## InMe3 adsorbed on Co(0001), with a full layer of H in fcc hollows, coverage 1.19 per nm², intact
r2SCAN+rVV10 results
minimum non-bonding separation of adsorbate In from surface Co: 3.72 Å
largest change in indium-carbon bond length on adsorption: 0.012 Å